DFT results

SevenNet-0 (machine-learned potential) gives BaCuZnGa (space group R3m) a volume of 24.1 Å³/atom.